crystal, space group, system, functional, remark, result
adsorbate-free Pt(111), -, "O atom (in ClMoO2; bonded to Mo, and to Pt of the surface) of the adsorbed product of the step MoO2Cl2 → MoO2Cl* + Cl*, areal coverage of 0.94 per square nanometer", RPBE ΔSCF on r2SCAN+rVV10 geometries, "its lab check passed, but had no case like this; the program warned about the relaxation's electronic state; the product may have lower forms", "core-level O 1s binding energy (from the Fermi level, calibrated to one measured line) 529.84 eV"
Cu2O(100) with 5.6 bridging OH per nm² (a model of copper's native oxide), -, "reaction Ru(tmm)(CO)3 → Ru(tmm)(CO)2* + CO (Ru(tmm)(CO)3 = tricarbonyl(trimethylenemethane)ruthenium), 1.43 nm² cell", r2SCAN+rVV10, not checked against measurements, reaction energy (from the separated reactants to the adsorbed products) -0.10 eV; reaction energy (from the separated reactants to the separated products) 0.53 eV; desorption energy of the gaseous product 0.63 eV
β-silicon nitride, -, "point defect Fe_i, total magnetization (μB): 3 for q = -1, 2 for q = -2, metastable minimum for q = -2", r2SCAN, -, mass-weighted displacement ΔQ between the charge states (-1/-2) 2.97 amu^½ Å; largest displacement of an atom between the charge states (-1/-2) 0.30 Å
"SiH3CH2CHCH2_ad → SiH2CH2CHCH2_ad + H_ad on IrSi (011) (Si-terminated, axes b < a < c)", -, -, harmonic transition-state theory on r2SCAN+rVV10//rev-vdW-DF2, the same calculation in rev-vdW-DF2 missed its lab check on barriers; a pose with a barely broken bond is lower; it probably has a faster way to split, log10 of the forward rate constant in s⁻¹ (200 °C) 9.5; log10 of the forward rate constant in s⁻¹ (300 °C) 9.9; log10 of the forward rate constant in s⁻¹ (400 °C) 10.1
Cl-terminated Ge(001)-(2×1) except at the reaction site, -, "reaction H* + H* → H2(g) (recombinative desorption) at the two atoms of one dimer (Ge-H and Ge-H), lateral cell area of 2.56 nm²", RPBE//r2SCAN+rVV10, not checked against measurements, "reaction energy (to the separated products) 0.82 eV; reaction energy (to the adsorbed products, before desorption) 0.84 eV; desorption energy of the gaseous product -0.02 eV"
InGaZnO4 quenched into the amorphous state at 3 K ps⁻¹, -, "O atom (bonded to 1 In, 1 Ga and 2 Zn; 3.10 Å from the defect) at an O vacancy holding one H (charge -1; as H on metal; the missing O was bonded to 2 In, 1 Ga and 1 Zn; nearest metals Zn at 1.7 Å, Ga at 1.7 Å, In at 2.0 Å, In at 2.3 Å and Zn at 3.2 Å)", LAK on r2SCAN geometries, "such values missed their lab check; a learned potential made the glass; it may ionize in a larger cell; metals trap two of the electrons, and in HSE06 such forms are almost never as stable as charge +1", quadrupole coupling C_Q of ¹⁷O 2.84 MHz
nonpolar orthorhombic Pbcn polymorph of Hf0.5Zr0.5O2 at an Ce cation fraction of 6.25%, -, "ε_xx = ε_yy = +2% referred to the polar phase's (111) plane, this phase's own lowest-energy orientation, one SQS realization, Hf15Zr15Ce2O64", r2SCAN+rVV10, -, effective coordination number of Ce 6.1; mean bond length of Ce 2.260 Å; effective coordination number of Hf 5.8; mean bond length of Hf 2.097 Å; effective coordination number of Zr 5.8; mean bond length of Zr 2.108 Å
a free-standing (001) film of 6 cation layers cut from β (C2/m) Ga2O3, -, "indexed on a 12.2 × 3.0 × 5.8 Å cell, 2×1 cell, with 4 HF taken up on each face per 37 Å² cell", PBEsol on r2SCAN+rVV10 geometries, not checked against measurements; some molecules are loosely bound and turn easily; sensitive to the arrangement of H, magnitude of the difference between its faces' vacuum levels 0.01 eV
single Mo adatom on W(110) with 0.25 ML Ta substituted into the top layer, -, -, RPBE, the same calculation in r2SCAN+rVV10 missed its lab check on metal adatoms; the added element's arrangement is assumed, adsorption energy from the free atom (negative if bound) -5.128 eV
clean (100)-oriented TiN surface, -, "reaction [C6H13S]* + Ru(EtCp)2 → EtCp* + [C6H13S]Ru(EtCp) (Ru(EtCp)2 = bis(ethylcyclopentadienyl)ruthenium) at a full inhibitor layer of hexanethiol (bound by HexSH → C6H13S* + ½ H2; 5.6 per nm²), slab cell with a surface area of 1.78 nm²", r2SCAN+rVV10, "not checked against measurements; a surface atom is drawn up, over an unknown barrier; from a constrained structure, not a true saddle; its electronic state is in doubt", transition-state energy (relative to the separated reactants) 10.20 eV; activation barrier (from the adsorbed state) 10.68 eV
the reaction Al(acac)Cl* → Al(acac)* + Cl* on Al/Ni-terminated NiAl(110), -, acac: acetylacetonate, r2SCAN+rVV10//rev-vdW-DF2, this method puts whole depositions too far uphill, reaction energy (each species adsorbed separately) 0.55 eV
GaAl7N8, Cm, "interstitial Na, an ordered alloy", DD-RSH-CAM, this charge state isn't settled, "distance from the Na atom to its nearest neighbour, N (charge -1) 2.21 Å"